An O atom (neighbours Ga at 1.83 Å (which has 4 O), Zn at 1.92 Å (4 O), In at 2.07 Å (5 O)) in amorphous 2:2:1 indium-gallium-zinc oxide (pristine structure from quench run 7, 1 eV line broadening, absolute energy scale set by the measured peak of ZnO) was studied in LAK with a full core hole on r2SCAN geometries (remark: not checked against measurements; a learned potential made the glass), where its O K-edge absorption cross section at the 1st of 2 peaks equals 0.99 Mb and its σ_peak (O K-edge, 2nd of 2 peaks) equals 0.47 Mb.

Within binary-encounter-Bethe (BEB) theory on G0W0 levels//ωB97X-D3(BJ), gaseous SeH(SH) (name: hydrido(sulfanyl)selenium) (remark: not checked against measurements) is found to have a total ionization cross section at an incident electron energy of 70 eV of 9.12 Å², a total ionization cross section at an incident electron energy of 100 eV of 8.42 Å², a total ionization cross section at an incident electron energy of 200 eV of 6.18 Å², a total ionization cross section at an incident electron energy of 500 eV of 3.41 Å² and a total ionization cross section at an incident electron energy of 1000 eV of 2.01 Å².

Within HISS + transition-state theory with a kT/h prefactor, an O vacancy near the SiO2/4H-SiC interface on the polar basal-plane faces (3.5 Å into the amorphous SiO2 from interface 1, the Si face, (0001), of 4H-SiC against SiO2, total charge 0, reaction: Si-Si + HF → Si-F + H-Si) (remark: one path at one site in one model; only one step of a longer route, starting from an intermediate; not checked against measurements) is found to have a base-10 logarithm of the zero-point-corrected forward rate in s⁻¹ at 125 °C of 3.5, a base-10 logarithm of the zero-point-corrected forward rate in s⁻¹ at 400 °C of 7.6, a zero-point-corrected log10 of the reverse reaction rate in s⁻¹ at 125 °C of -33.0 and a zero-point-corrected log10 of the reverse reaction rate in s⁻¹ at 400 °C of -14.0.

Within DD-PBE0 on HSE06 geometries, a substitutional In impurity at the Ga site next to a N monovacancy in wurtzite gallium(III) nitride (Q = 0, S = 1/2, point group ~Cs) is found to have a total spin-up minus spin-down population of the Ga atoms of 0.56 electrons, a total spin-up minus spin-down population of the In atoms of 0.08 electrons and a total spin-up minus spin-down population of the N atoms of 0.36 electrons.

ZnO (space group P63mc) doped with 2.6×10²¹ cm⁻³ V (6.25% of the Zn sublattice) (periodically repeated neutral dopants, lattice constants fixed at the undoped r2SCAN values, no SOC) was studied in TASK on r2SCAN geometries (remark: the same calculation in HSE06 missed its lab check; dopant states pin the Fermi level, so the carrier count is an estimate), where its free-carrier optical mass for light polarised along c (rigid-band host, equal electron concentration) equals 0.505 m0 and its optical effective mass normal to c of the undoped host at the same electron density in the rigid-band approximation equals 0.526 m0.

The reaction BH2* → BH* + H* (decomposition of an adsorbed fragment; the group's H moves to a surface Si atom that is two bonds from its site) at two neighbouring atoms of a step's edge (Si-BH2 and bare Si) on 4H-SiC(000-1) with bilayer-height steps and H termination away from the reaction site (surface supercell of 2.62 nm²) was studied in HSE06-D3(BJ)//r2SCAN+rVV10 (remark: r2SCAN+rVV10 missed its lab check on barriers; a higher saddle may lie on the way), where its reaction barrier equals 0.61 eV and its reverse activation energy equals 0.18 eV.

Within binary-encounter-Bethe (BEB) theory on Hartree-Fock orbitals with an ωB97M-V threshold, gaseous ZnMe2(OMe2) (name: (dimethyl ether)dimethylzinc) (remark: this method missed its lab check) is found to have a peak value of the total electron ionisation cross-section Q_ion of 16.2 Å².

Re dissolved in niobium monocarbide (NbC) (Fm-3m, cubic) (rich limits from the elemental reference phases or the onset of spontaneous vacancy formation, neglecting secondary compound phases) was studied in optB86b-vdW on r2SCAN geometries (remark: not checked against measurements; this route is in doubt), where its Nb-rich equilibrium activation enthalpy of interstitial diffusion, with its most stable site as the zero of energy equals 8.50 eV and its C-rich equilibrium activation enthalpy of interstitial diffusion, with its most stable site as the zero of energy equals 8.62 eV.

An O atom (in CO; bonded to C) of reacted Co(CO)3(NO) (split into C2CoNO3 (on Ir) and CO (on Ir)) on adsorbate-free Ir(111) (at a coverage of 0.98/nm²) was studied in PBEsol ΔSCF on r2SCAN+rVV10 geometries (remark: its lab check passed, but had no case like this; other products may be lower), where its O 1s binding energy (referenced to the Fermi level, calibrated to one measured line) equals 532.12 eV.

Within rev-vdW-DF2, SiI3(a) → SiI2(a) + I(a) on Ti5Si3(0001)-Si/Ti (remark: this method missed its lab check; the program warned about an electronic state; the barrier may be far too high, as the path may not begin at the reactant's lowest pose; no saddle, as the path falls straight to the products; further bonds break past the saddle) is found to have a barrier along the proposed path, relative to the adsorbed reactant of 0.32 eV.

The 13 non-hydroxyl O atoms (those within 4 Å of the defect) at interstitial H (charge +1; as a hydroxyl; nearest metals Zn at 2.5 Å, Ga at 2.6 Å, In at 2.6 Å, Ga at 2.8 Å and Ga at 2.8 Å) in amorphous 1:4:1 indium-gallium-zinc oxide was studied in r2SCAN (remark: not checked against measurements; a learned potential made the glass; includes a lasting rearrangement of the glass; without the cell's charged background, about 0.2 eV higher per unit of positive charge), where its mean O 1s ΔBE (initial state, same atoms, defective minus defect-free) equals 0.04 eV.

Within harmonic transition-state theory on r2SCAN+rVV10//rev-vdW-DF2, the reaction Ni(acac)2* → Ni(acac)* + acac* on Ni/Si-terminated NiSi(111) precovered with 2.6 N(CH3)2 per nm² (1.54 nm² cell, acac: acetylacetonate) (remark: the same calculation in rev-vdW-DF2 missed its lab check on clean surfaces' barriers; the layer rearranges into a higher form than its reference, and a lower one may exist; a lower path may have been missed; any barrier to entering the layer is left out; may be too fast, as any rise to the separated fragments isn't counted; DFT didn't follow the whole path) is found to have a log10 of the reactive sticking coefficient at 300 °C, neglecting site blocking by the layer of 0.0.

The removal of one surface atom as CF4(g) on initially bare diamond(100), with symmetric dimers (2×1), after adsorbing 11.9 HF per nm² (cell area 1.01 nm²) was studied in r2SCAN+rVV10 (remark: not checked against measurements; an upper bound; r2SCAN+rVV10's magnetism here may be an artefact), where its energy required for removal at the least strongly held site found, any ligands being taken from the surface equals 6.19 eV.

the reaction AlH2(hfac)* → AlH(hfac)* + H* on Al/Cu-terminated θ-CuAl2(101) (hfac: hexafluoroacetylacetonate) was studied in harmonic transition-state theory on optB88-vdW//rev-vdW-DF2 (remark: the same calculation in rev-vdW-DF2 missed its lab check on barriers; the barrier may be too low, as DFT didn't follow the whole path), where its lg(k_fwd/s⁻¹) at 200 °C equals 8.2, its lg(k_fwd/s⁻¹) at 300 °C equals 9.1, its lg(k_fwd/s⁻¹) at 400 °C equals 9.7, its 300 °C reverse rate constant per site at unit coverages, log10(k/s⁻¹) equals 6.1 and its log10 of the fraction of gas-phase collisions with the surface that lead to reaction at 300 °C equals 0.0.

the aqueous reaction HF + SiF3(OAl(OH)2(H2O)) → SiF4 + Al(OH)3(H2O) (undissociated molecules at 1 mol/L in pure water, no explicit solvent) was studied in r2SCAN-D4/SMD//B3LYP-D4 (remark: checked against only a few measurements; the continuum hydrates HF too weakly), where its free energy of reaction ΔG_r (T = 25 °C) equals 12.5 kJ/mol.

A substitutional Ca impurity at the Hf site next to Cu in an interstitial position in monoclinic hafnia (P21/c, monoclinic) (charge 0, spin 1/2, about C1 symmetry, nucleus: Ca with 7 O at 2.19 to 2.40 Å and 1 Cu at 2.52 Å, part of the defect, 2.52 Å from the atom with the most spin) was studied in PBEsol on HSE06 geometries, where its quadrupole coupling constant e²qQ/h of ⁴³Ca equals 1.30 MHz and its spin density integrated over the atom's Voronoi cell equals -0.003 electrons.

RuO4 on an otherwise clean Ni(111) surface (molecularly adsorbed at 1.20 per nm²) was studied in r2SCAN+rVV10 (remark: this method missed its lab check), where its electronic adsorption energy ΔE_ads, exothermic negative equals -4.76 eV.

Within HSE06, monoclinic (P21/c) Hf0.5Zr0.5O2 with Se on 6.25% of the anion sites (stress-free, one quasi-random Hf16Zr16O60Se4 cell) is found to have a direction-averaged clamped-strain static permittivity of 21.7, a lowest eigenvalue of the clamped static dielectric tensor of 17.9, a second-largest principal static permittivity at constant strain of 23.4 and a largest eigenvalue of the static dielectric tensor at fixed strain of 23.8.

Rh on Mg's site in MgZn7Se8 (F-43m) (an ordered alloy) was studied in r2SCAN with HSE06 band edges (remark: such peaks were too low in GaN), where its vertical emission energy for radiative electron capture by the +1 state equals 1.66 eV.

Cl_Te at the Te core of the 30° Shockley partial dislocation in zinc telluride (ZnTe) (F-43m, cubic) (Burgers vector 1/6⟨112⟩, line direction ⟨110⟩, glide plane (111), lowest-energy core found, one defect per 17.3 Å of line) was studied in HSE06 on r2SCAN geometries (remark: the same calculation in r2SCAN missed its lab check in Si; includes the potential of a charged line, which depends on the cell), where its defect–dislocation interaction energy, attraction counted as positive, Fermi energy 0.5 eV above the valence band edge equals 1.35 eV and its defect–dislocation interaction energy, attraction counted as positive, Fermi energy 2.08 eV above the valence band edge equals 0.78 eV.

Within r2SCAN+rVV10, the etch step *AlF + HF(g) → *AlF-F + H (on 1 O) (HF splitting its H-F bond; once the site has reacted with 1 HF) on bare surface of noncrystalline Al2O3 (at a site with one Al that starts bonded to F at 1.66, O at 1.71, O at 1.79 and O at 1.83 Å, 1.11 nm² cell) (remark: one patch of a glass that a learned potential made) is found to have a slab HOMO energy vs. vacuum before the reaction step of -7.47 eV, an energy of the lowest unoccupied state of the initial slab, referenced to vacuum of -3.07 eV and an outward dipole moment of the cell at the TS relative to the unreacted surface of -0.27 e Å.

Within r2SCAN+rVV10, a single Sb adatom at an A step (with a square microfacet) of Al(111) is found to have a shortest distance to an Al atom at the bottom of the step of 2.75 Å and a size of the Hirshfeld local spin moment at the step foot of 0.00 μ_B.

A surface Cu atom (bonded to H and 9 Cu, and to Si of the adsorbate; 0.1 Å above the adsorbate-free surface's top heavy atom) beside the adsorbed product of the step SiH2Cl* → SiH2* + Cl* (earlier: SiH2Cl2 dissociates at its bond to Cl) on adsorbate-free Cu(111) (at a coverage of 1.14/nm²) was studied in r2SCAN+rVV10 (remark: the product may have lower forms), where its copper–hydrogen bond length equals 1.72 Å, its min. Cu-Cu bond distance equals 2.48 Å, its max. Cu-Cu bond distance equals 2.66 Å and its d(Cu–Si_ads) equals 2.33 Å.

(001)-oriented tetragonal P4mm PbTiO3 sandwiched between SrO-terminated SrRuO3(001) (bottom) and Ag(001) (top), with the electrodes shorted (film of 17 cation planes, TiO2-terminated on both sides, cubic SrRuO3 perovskite and fcc silver adopting the film's in-plane lattice, abrupt single-domain model, polarized away from the top interface by spontaneous reversal from the opposite polarity) was studied in spin-polarized r2SCAN+rVV10 on geometries relaxed without spin (remark: the same calculation in HSE06 missed its lab check; the top electrode is strained by up to 5.0%; sensitive to the k-mesh; carriers spilled into the film in r2SCAN+rVV10, so barriers and fields reflect a pinned band edge, not the interface), where its n-type Schottky barrier with polarisation pointing away from the interface equals 0.87 eV, its electron Schottky barrier height with polarization pointing toward the interface equals -0.32 eV, its hole Schottky barrier height with polarization pointing away from the interface equals 1.11 eV and its hole barrier height for polarization directed toward the interface equals 2.29 eV.